Calculated properties

| formula | symmetry | method | E_form [eV/atom] |
|---|---|---|---|
| Sc2SiTe | R-3m | PET-OMat-S (machine-learned potential) | -0.9 |
| Y4Al3GaO12 | P-1, #2 | OFR2 | -3.3 |
| SrGa2O4 | C2, #5 | MACE-MPA-0 (machine-learned potential) | -2.4 |
| Pb2SnMgSe4 | Pm | MACE-MPA-0 (machine-learned potential) | -0.6 |
| Sc4NbV3Si4 | I-42m, #121 | PBEsol | -0.7 |
| AuIn2Cu2Sb | R-3m, #166 | optPBE-vdW | 0.0 |
| ordered Mo0.5W0.5Si2 | Cmmm, #65 | PBEsol | -0.5 |
| Ruddlesden–Popper NaLaTiO4 | - | r2SCAN+D3(BJ) | -3.3 |